Simulation summary

At the PET-OMat-S (machine-learned potential) level, ordered W₀.₅Mo₀.₅Ge₀.₂₅Si₁.₇₅ [P4mm, no. 99] (biaxial ε∥ = +1.2%, (001) plane) shows an energy relative to the unstrained cell of 5.340 meV/atom and a mean in-plane stress, positive in tension of 5.044 GPa.
At the MACE-MPA-0 (machine-learned potential) level, ordered Mg₀.₅Zn₀.₅O [P4̄m2, no. 115] (biaxial ε∥ = +1.2%, (001) plane) shows an energy relative to the unstrained cell of 1.007 meV/atom and a mean in-plane stress, positive in tension of 1.077 GPa.
According to PET-OMat-S (machine-learned potential), Fe5CoNi4 [P2/m] (+1% biaxial strain in the (001) plane, other dimensions held) has an energy relative to the unstrained cell of 2.786 meV/atom and a mean in-plane stress, positive in tension of 3.849 GPa.
At the PET-OMat-S (machine-learned potential) level, SnSi3O8 [C2/m] (-2% uniaxial strain along [010]) shows an energy relative to the unstrained cell of 5.643 meV/atom and a uniaxial stress, positive in tension of -10.06 GPa.
According to PET-OMat-S (machine-learned potential), a sheet of SnS (+1.5% biaxial strain in its plane) has an energy relative to the unstrained cell of 2.634 meV/atom and a mean in-plane stress, positive in tension of 0.612 N/m.
According to LDA, ordered Sn₀.₅Ge₀.₅Se [R3̄m, no. 166] (+1.5% strain applied along the [11̄00] axis) has an energy relative to the unstrained cell of 1.288 meV/atom and a uniaxial stress, positive in tension of 1.151 GPa.
At the PET-MAD-S 1.6 (machine-learned potential) level, VWN2 [Imm2] (-3% uniaxial strain along [100]) shows an energy relative to the unstrained cell of 12.86 meV/atom and a uniaxial stress, positive in tension of -15.11 GPa.
At the MACE-MPA-0 (machine-learned potential) level, Y₂Zr₃Al₃ [Amm2, no. 38] (+2% equibiaxial strain in (010), other strain components zero) (remark: doubtful: it relaxed to a cell whose proportions differ from the given one's by over 8%) shows an energy relative to the unstrained cell of 6.867 meV/atom and a mean in-plane stress, positive in tension of 2.366 GPa.
At the PET-OMat-S (machine-learned potential) level, Ga2AlPAs2 [Imm2] (-1% biaxial strain in the (001) plane) shows an energy relative to the unstrained cell of 1.598 meV/atom and a mean in-plane stress, positive in tension of -1.135 GPa.
According to PBE+D3(BJ), 2H-WSSe (under +3% shear between [11̄00] and [112̄0]) has an energy relative to the unstrained cell of 4.763 meV/atom and a shear stress of 2.735 GPa.
According to MACE-MPA-0 (machine-learned potential), a sheet of SnGeO2 (+1.2% uniaxial strain along a shortest lattice vector) has an energy relative to the unstrained cell of 0.342 meV/atom and a uniaxial stress, positive in tension of 0.271 N/m.
According to EAM (force field), TiW2Ta2 [Cm] (-2.4% uniaxial strain along [001]) has an energy relative to the unstrained cell of 9.445 meV/atom and a uniaxial stress, positive in tension of -7.672 GPa.
According to PBE+D4, HgZnTe2 [R3m] (+3.6% biaxial strain in the (11-20) plane) has an energy relative to the unstrained cell of 18.96 meV/atom and a mean in-plane stress, positive in tension of 2.565 GPa.
According to PBEsol, MnFeCoNi [Pmm2] (+1.6% biaxial strain in the (001) plane, other dimensions held) (remark: doubtful) has an energy relative to the unstrained cell of 9.990 meV/atom.
At the PBE level, In5AlN6 [R3] (-3.6% biaxial strain in the (0001) plane) (remark: doubtful) shows an energy relative to the unstrained cell of 34.51 meV/atom.
At the PBE level, HgSiNP [P3m1] (+0.75% uniaxial strain along [11-20]) shows an energy relative to the unstrained cell of 0.323 meV/atom and a uniaxial stress, positive in tension of 0.858 GPa.
At the PET-OMAD-S (machine-learned potential) level, RbMoRuAs₂ [I4̄m2, no. 119] (+1.6% strain applied along the [110] axis) shows an energy relative to the unstrained cell of 1.489 meV/atom and a uniaxial stress, positive in tension of 1.321 GPa.
According to MACE-MPA-0+D3(BJ) (machine-learned potential), ordered MoS₁.₅Se₀.₅ [P3̄m1, no. 164] (under +3% shear between [11̄00] and [112̄0]) has an energy relative to the unstrained cell of 5.413 meV/atom and a shear stress of 3.140 GPa.
According to PET-MAD-S 1.6+D3(BJ) (machine-learned potential), cadmium metastannate [R32, no. 155] (+1.5% strain applied along the [11̄00] axis) has an energy relative to the unstrained cell of 1.206 meV/atom and a uniaxial stress, positive in tension of 2.040 GPa.
At the PET-OMAD-S (machine-learned potential) level, Hf₃SnO₈ [Pmm2, no. 25] (+2% strain applied along the [100] axis) shows an energy relative to the unstrained cell of 2.590 meV/atom and a uniaxial stress, positive in tension of 3.733 GPa.
At the SCAN level, willemite-II silicon nitride [I4̄3d, no. 220] (biaxial ε∥ = -0.5%, (111) plane) shows an energy relative to the unstrained cell of 1.142 meV/atom and a mean in-plane stress, positive in tension of -3.356 GPa.
At the PET-OMat-S (machine-learned potential) level, α-NaOH [Cmcm] (+1.5% biaxial strain in the (001) plane) shows an energy relative to the unstrained cell of 0.855 meV/atom and a mean in-plane stress, positive in tension of 0.799 GPa.
At the r²SCAN level, ordered HgS₀.₅Te₀.₅ [P3m1, no. 156] (biaxial ε∥ = +1%, (0001) plane) shows an energy relative to the unstrained cell of 1.407 meV/atom and a mean in-plane stress, positive in tension of 0.744 GPa.
According to PBE, strontium hafnate [Cmcm, no. 63] (+0.5% strain applied along the [100] axis) has an energy relative to the unstrained cell of 0.237 meV/atom and a uniaxial stress, positive in tension of 1.290 GPa.